AlSiSe3 (P-31m) by r²SCAN+rVV10 => bulk over shear modulus 1.73, longitudinal sound speed 3.91 km/s, transverse sound speed 2.24 km/s, mean sound speed 2.49 km/s, Debye temperature 261 K, minimum lattice thermal conductivity 0.58 W/(m K)
C6H22CuN4O8 (P-1) by r²SCAN+rVV10 => magnetisation 0.038 T
Ag$_2$AlS$_3$ (Imm2) by r2SCAN => volume 22 Å³/atom
KRaTaS$_4$ (P2$_1$/m) by r²SCAN+rVV10 => field gradient Vzz (K) 0.75 ×10²¹ V/m², field gradient's asymmetry (K) 0.37, quadrupole coupling size (K) 1.09 MHz, highest NQR line (K) 0.560 MHz, field gradient Vzz (Ra) -13.7 ×10²¹ V/m², field gradient's asymmetry (Ra) 0.53